Computed values

Crystal	Symmetry	Case	Functional	Unrelaxed formation energy [eV]	Change of net moment [μB]
La2TiO5	Pnma, orthorhombic	neutral point defect V_O, O-rich chemical potential, lattice site 4c, frac. coords. [0.26, 0.25, 0.38]	r2SCAN meta-GGA	6.15	0.0